Calculated properties

the study of doping limits (r2SCAN+rVV10, against HSE06's band edges) predicts that stibioclaudetite (SbAsO3) has a CBM energy minus n-type Fermi-level pinning energy of 1.156 eV and a p-type pinning level E_pin − E_VBM of 0.87 eV. r²SCAN predicts that the point defect Zn_i in monoclinic YTa3N6 (yttrium tantalum nitride) in P2_1/m, monoclinic has a binding energy of a single interstitial Zn atom of -1.79 eV, a single-Zn insertion potential of -0.90 V, a volume change on inserting one Zn atom of 17.4 Å^3 and a M_tot(host cell + one Zn atom) − M_tot(host cell) of 0.00 μB. r²SCAN predicts that orthorhombic Tb3Pt4Ga4 intermetallic in Immm, orthorhombic has a D_calc of 12.26 g/cc, an energy relative to the most stable decomposition products of 3 meV/atom and a N(EF) of 0.51 per eV per atom. r²SCAN predicts that Sr7Zr(BO3)6 in R-3 has a total magnetic moment per atom of 0.0 μB per atom. r²SCAN predicts that monoclinic Cu2HgGeTe2S2 in C2, monoclinic has a volume of 24 Å^3/atom. the study of a defect (r2SCAN, against HSE06's band edges) gives the point defect Ag_Sr in K2NiF4-type Sr2TiO4 a formation energy of the defect with the Fermi level at mid-gap, under growth conditions that favour it of 1.62 eV and a defect formation energy at mid-gap on the lowest-energy site under the most favorable growth conditions of 1.62 eV. G0W0 from r2SCAN (with r2SCAN's spin-orbit coupling added) predicts that monoclinic CaHg2Te3 (calcium mercury telluride) in Cc, monoclinic has a calculated direct QP gap (G₀W₀+SOC) of 1.16 eV and a calculated G₀W₀+SOC gap difference Eg(direct) − Eg(fundamental) of 0.00 eV. r²SCAN gives cubic LaGaO3 a formation energy from the elements of -2.9 eV atom⁻¹. r²SCAN gives tetragonal HfMn2Al5 intermetallic in I4/mmm, tetragonal a calculated band gap of 0.0 eV. an optimally tuned hybrid (PBE-based) gives rhombohedral K4CdAs2 (potassium cadmium arsenide) in R-3m, rhombohedral an optimally tuned αSR of 26.1 % and a spread Ω of the Wannier function used in the optimal tuning of 3.77 Å². r²SCAN predicts that rhombohedral ZnGaAsS in R3m, rhombohedral has a calculated lowest direct bandgap of 1.46 eV. r²SCAN predicts that triclinic Sr24AlIr7O48 (strontium aluminum iridium oxide) in P1, triclinic (remark: the magnetic order is undecided) has a total magnetic moment per atom of 0.0 μB per atom.